crystal & case & theory & length of the In-C bond being cleaved [Å] & MBO of the breaking In–C bond & length of the H-O bond being cleaved [Å] & MBO of the breaking H–O bond & forming In–O bond length [Å] & Mayer bond order of the developing indium–oxygen bond \\
\hline
TS of the protolysis In(CH$_{3}$)$_{3}$(g) + H$_{2}$O$_{2}$(g) → In(CH$_{3}$)$_{2}$(OOH)(g) + CH$_{4}$(g) & singlet path & ωB97X-D3(BJ) & 2.40 & 0.56 & 1.21 & 0.47 & 2.28 & 0.35 \\